DFT results

HSE06 on r2SCAN+rVV10 geometries predicts that Ca-Ta co-doped h-BN-like GaN (4.17% Ca, 2.08% Ta of cation sites), constrained to be planar (cell and ions relaxed to zero stress, single Ga₄₅Ca₂TaN₄₈ SQS cell) (remark: not checked against measurements) has a highest filled level relative to the wurtzite phase's (aligned at the anions) of 0.47 eV and a lowest empty level relative to the wurtzite phase's (aligned at the anions) of -0.01 eV.
ωB97M-V//r2SCAN+rVV10 predicts that adsorbed NO on CH₃-terminated amorphous SiO₂, with 4.1 CH₃ per nm² bonded to surface Si (coverage 0.69 per nm², reacted: CH3NO (with CH3 from the surface, on Si)) (remark: not checked against measurements; one small patch, and a learned potential made the glass; other products may be lower) has a reactive adsorption energy from the gas (negative if exothermic) of -0.74 eV.
DFT-LDA gives rutile TiO₂–GeO₂ with (100) superlattice ordering (3/3 cation-layer stacking, stress-free P2/m structure, axes of ideal rutile, monodomain, clamped-cell response at 0 K) (remark: the same calculation in r2SCAN+rVV10 missed its lab check; undoped rutile TiO2 comes out much too soft) a mean static permittivity of 59.4, a static permittivity normal to the layers of 26.7, a static permittivity along a of 26.7, a static permittivity along b of 39.9 and a static permittivity along c of 112.
r2SCAN meta-GGA predicts that a vacant nitrogen site (Vac(N)) in aluminium nitride (AlN) (in the q = +3 charge state) has a Bader charge of Al (mean over 3 atoms 2.3 Å from the defect's centre) of 2.32 e, a Bader charge of Al (one atom 2.6 Å from the defect's centre) of 2.37 e, a Bader charge of N (mean over 11 atoms 3.1 Å from the defect's centre) of -2.39 e, a Bader charge of Al (one atom 3.1 Å from the defect's centre) of 2.41 e and a Bader charge of N (one atom 4.8 Å from the defect's centre) of -2.43 e.
PBEsol (partly with r2SCAN force constants) + T-matrix and Boltzmann transport gives substitutional sodium on the carbon site (Na(C)) in 4H-carborundum (4H structure, Na relaxed to an interstitial-like position next to the vacant hexagonal carbon site, defect charge +3, excluding scattering by free carriers, mean over crystal directions) (remark: the same calculation in r2SCAN missed its lab check on dopants that give free carriers; the defect's scattering is probably a little low; rough, as it's largely extrapolated to long waves; from a small supercell, whose images affect the defect strongly; rough, as a distortion around the defect is nearly unstable) a lattice thermal conductivity at 300 K (1e21 defects/cm³) of 42.4 W/(m K).
DFT (PBEsol) predicts that rutile TiO₂ with 1 Ti replaced by Ca and 2 by Ta in a supercell of 8 formula units (lowest-energy configuration found, relaxed to zero stress, space group Cm, parent rutile axes with a ≤ b) (remark: the same calculation in PBEsol on the r2SCAN+rVV10 structure missed its lab check) has an optical permittivity along a of 5.99, an optical permittivity along b of 5.99 and an optical permittivity along c of 6.70.
ωB97M-V/SMD//B3LYP-D4 with 12 explicit outer waters and a learned potential's vibrations predicts that the aqueous process yielding the trigonal-bipyramidal anion [GaF₄(H₂O)]⁻ from the octahedral anion [GaF₄(H₂O)₂]⁻ (singlet reactant and product) (water in the balanced reaction taken as liquid) (remark: not checked against measurements; unsure by about 10 kJ/mol) has a standard Gibbs energy change at 25 °C of 37.0 kJ/mol.
r2SCAN+rVV10 predicts that the reaction [C5H9O2]* + MoCl5 → Cl* + [C5H9O2]MoCl4 at a full inhibitor layer of pivalic acid (bound by tBuCOOH + NH2* → C5H9O2* + NH3; 3.4 per nm²), less one molecule per cell, on NH₂/NH-terminated amorphous Si₃N₄ (4.3 NH₂/nm², 4.3 NH/nm²) (lateral cell area: 1.16 nm²) (remark: one patch of a glass that a learned potential made; the slab has a lower form) has a Bader charge of the reacting Si atom at the transition state of 3.10 e, a Bader charge of the reacting O atom at the transition state of -1.30 e, a Bader charge of the reacting Mo atom at the transition state of 2.01 e and a Bader charge of the reacting Cl atom at the transition state of -0.60 e.
r2SCAN meta-GGA gives an O atom (bonded to 1 In, 1 Ga and 1 Zn; 3.05 Å from the defect) at interstitial H (charge -1; as H on metal; nearest metals Zn at 1.6 Å, In at 2.5 Å, Zn at 2.7 Å, Zn at 3.0 Å and In at 3.1 Å) in a-InGaZnO₄ (low density, 4.75 g/cc) (remark: such values missed their lab check; a learned potential made the glass; usually not the lowest form at this charge; includes a lasting rearrangement of the glass) a quadrupole coupling C_Q of ¹⁷O of 4.40 MHz and a field-gradient asymmetry η of 0.86.
r2SCAN + Landauer transport gives the bcc Mo(110) / Pmmn Cu3Al(100) junction (bottom layer named first, 10:3 surface-cell coincidence, residual strain ≤ 1.1%, close-packed rows at 5° to those of the preceding crystal) (remark: this method missed its lab check on sharp joins of pure metals; an idealized interface) a specific resistance of 1.59 fΩ m², a mean electron reflection probability (incident from the lower Mo) of 66.1 %, a mean electron reflection probability (incident from the upper Cu3Al) of 61.9 % and a Landauer conductance per area of 0.4026 ×10¹⁵ S/m².
r2SCAN+rVV10//rev-vdW-DF2 predicts that the (101) facet of tetragonal zirconium trialuminide (ZrAl₃) in I4/mmm (outer planes as cut: Al/Zr/Al/Zr at depths of 0.0/0.5/1.0/1.4 Å, axes: 4.0 × 4.0 × 17.3 Å) (remark: not checked against measurements) has a surface energy (at mid-range chemical potentials) of 2.19 J/m2.
r2SCAN+rVV10 predicts that the reaction RuO4 → RuO3* + O* on Mo(110) with a (2×1) overlayer of 0.5 ML O in threefold hollow sites (lateral cell area: 1.12 nm²) (remark: this method missed its lab check on barriers; a higher saddle may lie on the way; other bonds change too) has a transition-state energy (relative to the separated reactants) of -6.77 eV.
r2SCAN meta-GGA gives an O atom (bonded to 3 Ga; 3.14 Å from the defect) at an O vacancy holding one H (charge -1; as H on metal; the missing O was bonded to 2 Ga and 1 Zn; nearest metals Ga at 1.2 Å, Ga at 1.8 Å, Zn at 2.5 Å, Ga at 3.3 Å and Ga at 3.3 Å) in amorphous Ga-Zn-O with Ga:Zn = 5:1 (remark: not checked against measurements; a learned potential made the glass; metals trap two of the electrons, and in HSE06 such forms are almost never as stable as charge +1; without the cell's charged background, about 0.2 eV higher per unit of positive charge; with the core hole its sign may differ) an initial-state O 1s binding-energy shift (relative to its element's mean in the defect-free film) of 0.39 eV and an initial-state O 1s binding-energy shift (relative to the same atom without the defect) of -0.09 eV.
r2SCAN meta-GGA gives In at the Σ9 (221)[1-10] symmetric tilt grain boundary in fcc Cu (one solute atom per 0.77 nm²) (remark: this method missed its lab check) a segregation energy from a substitutional site in bulk Cu (negative if bound) (most stable site) of -0.33 eV.
rev-vdW-DF2 on r2SCAN+rVV10 geometries gives the reaction Si-N + HF → Si-F + H-N of one molecule with one Si-N bond in Hf₂Si₂O₅N₂ in the amorphous state (lowest obtained in a survey of bonds of the same type) (remark: the same calculation in r2SCAN+rVV10 missed its lab check on reaction energies; a learned potential made the glass; the search is unsure in glasses with a metal) a reaction energy (from the free gas and the empty glass, negative if favourable) of -2.24 eV.
r2SCAN+rVV10 predicts that a loss peak (mostly the O-H stretch of OH bonded to two Al; the higher in wavenumber of 2 such) in the infrared difference spectrum (after less before, reacting groups only, field normal to the surface, 20 cm-1 line width) of the step O-H* + MoCl5 → O-MoCl4* + HCl on hydroxyl-covered (0001) face of alpha-Al₂O₃ with 15.3 bridged OH groups/nm² (lateral cell size 1.4 nm²) (remark: such values missed their lab check in r2SCAN+rVV10; the product may have lower forms) has a harmonic wavenumber of 3864 cm-1.
rev-vdW-DF2 gives one In atom filling a single Co vacancy 0.1 Å beneath the Co/Si-terminated (100) facet of CoSi (indium relaxes away from the ideal site) a height of In above the clean surface's top atoms of 1.31 Å, a displacement of In from the lattice site of 1.40 Å, a distance from In to the nearest Si of 2.82 Å, a distance from In to the nearest Co of 3.17 Å, a Bader charge of In of 0.35 e and a largest displacement of a host atom of 0.16 Å.
ωB97M-V//ωB97X-D3(BJ) gives gaseous TaO(OH)⁻ (anion of: hydroxooxotantalum) a ground-state spin multiplicity of 2.
rev-vdW-DF2 with spin-orbit coupling predicts that bilayer SnS₂ (antiparallel, AbC AcB stacking) (under +4% biaxial strain, stacking listed bottom to top, anions in uppercase) (remark: not checked against measurements) has a mean electrostatic potential at the upper layer's atoms minus the lower's of 35.7 mV.
HSE06 on r2SCAN geometries gives a Zn atom (bonded to 4 O; 3.11 Å from the defect) at interstitial H (charge -1; as H on metal; nearest metals Zn at 1.7 Å, Zn at 1.8 Å, In at 2.8 Å, Zn at 2.9 Å and Zn at 3.1 Å) in amorphous In-Zn oxide (In:Zn = 1:1) (remark: such values missed their lab check; a learned potential made the glass; usually not the lowest form at this charge) a quadrupole coupling C_Q of ⁶⁷Zn of 24.7 MHz.
ωB97M-V//ωB97X-D3(BJ) gives the gas-phase dissociative ionization e⁻ + SeH(OMe) → SeH + OCH3⁺ (rearranged) + 2 e⁻ (remark: not checked against measurements) a thermochemical threshold energy at 0 K of 9.24 eV.
ωB97M-V//ωB97X-D3(BJ) gives cleavage of the SiH₃CH–H bond in gas-phase CH₂SiH₃ (parent molecule: silylmethyl radical) (remark: not checked against measurements) a bond dissociation energy at 0 K of 4.38 eV.
r2SCAN-D4//ωB97X-D3(BJ) predicts that the gas-phase proton-transfer reaction TaCl₅ + H₂O₂ → Ta(OOH)Cl₄ + HCl (remark: the same calculation in ωB97M-V missed its lab check on activation energies) has an activation enthalpy at 298 K (from separated reactants, singlet path) of -4.4 kJ/mol.
r2SCAN-D4//ωB97X-D3(BJ) predicts that the exit-channel complex of the gas-phase Nb(CH₃O)₅ + Si₂H₆ → NbH(CH₃O)₄ + CH₃OSiH₂SiH₃ ligand exchange (singlet state) (remark: not checked against measurements) has an enthalpy at 298 K relative to the separated reactants of 1.7 kJ/mol.
RPBE on r2SCAN geometries gives Ir_Zr in a-Zr₄₁Si₁₁N₄₈ (site-averaged) (remark: not checked against measurements; a learned potential made the glass) a substitution energy (against bulk Ir and bulk Zr) of 3.81 eV.
HISS gives oxygen vacancy in amorphous In–Zn–O (In:Zn = 1:5) (150-atom model no. 4) (remark: a learned potential made the glass; not checked against measurements; the highest saddle's energy is only estimated) a long-range migration barrier from the deepest site (charge +2) of 1.23 eV.
HSE06 hybrid DFT gives H interstitial near the amorphous SiO₂/amorphous InGaZnO₄ interface (on the a-InGaZnO₄ side, 0.6 Å from interface 2, bonds to O: 1 at charge +1, 1 at charge -1) (remark: one site in one model; the H stays a proton, with its electrons on the stack's own atoms; its depth differs with its charge) a net spin moment (charge state -1) of 0.00 μB, a length of the H atom's shortest bond, to O (charge state -1) of 0.996 Å and an intrinsic atomic orbital (IAO) charge of the H atom (charge state -1) of 0.36 e.
ωB97M-V//ωB97X-D3(BJ) gives the gas-phase dissociation c-C3F6O⁻ (rearranged) → C3F5O (SMILES FC(F)(F)[C]1OC1(F)F) + F⁻ (parent molecule: hexafluoropropylene oxide) (remark: not checked against measurements) a dissociation energy at 0 K of 3.52 eV.
RPBE + a Boltzmann size-effect model gives D019 MoRh₃ in P6₃/mmc (no grain boundaries, completely diffuse surface scattering, orientation average) (remark: not checked against measurements; its bulk resistivity comes from a calculation that missed its lab check) a square-wire resistivity at 295 K (5 nm wide) of 41.6 μΩ cm, a square-wire resistivity at 295 K (10 nm wide) of 31.4 μΩ cm, a square-wire resistivity at 295 K (20 nm wide) of 26.2 μΩ cm and a square-wire resistivity at 295 K (50 nm wide) of 23.1 μΩ cm.
harmonic transition-state theory on rev-vdW-DF2 gives the reaction Ti(N(CH3)2)4* → Ti(CH3NCH2)(N(CH3)2)3* + H* on Si-terminated C54-TiSi2(111) precovered with 17.6 Ti per nm² (1.82 nm² cell) (remark: this method missed its lab check on clean surfaces' barriers; the program warned about an electronic state; the barrier may be too high, as the path starts above the reactants' lowest state; may be too fast, as any rise to the separated fragments isn't counted) a log10 of the forward rate constant in s⁻¹ (200 °C) of 9.2, a log10 of the forward rate constant in s⁻¹ (300 °C) of 9.7 and a log10 of the forward rate constant in s⁻¹ (400 °C) of 10.1.
RPBE predicts that C at the Σ7 symmetric tilt grain boundary with [0001] tilt axis and (213̄0) boundary plane in hcp Ru (A = 0.61 nm² per solute) (remark: only its sign in r2SCAN was checked against measurements; the host has moments that may be an artifact) has a Rice-Wang change in the work of separation per solute atom (negative if embrittling) (solute left where the cleavage finds it) of -0.04 eV.
PBE0-D3(BJ)//ωB97X-D3(BJ) gives the gas-phase ion-pair formation e⁻ + Ta(OEt)3 → Ta(OEt)2⁺ + OEt⁻ + e⁻ (remark: not checked against measurements; a ground state's spin is unsure) a thermochemical threshold energy at 0 K of 9.56 eV.